[MACE-MPA-0 (machine-learned potential)] Zn4SnSiO8 in I-4, No. 82: elastic constant C44 = 46.58 GPa, Poisson's ratio (Hill average) = 0.361, longitudinal speed of sound in a polycrystal = 5.601 km/s, transverse speed of sound in a polycrystal = 2.612 km/s, elastic Debye temperature = 373.4 K
[mBJ] Mg3Ti2O7 in Cmc21, No. 36, +2.4% biaxial strain in the (001) plane: electron effective mass = 1.59 m_e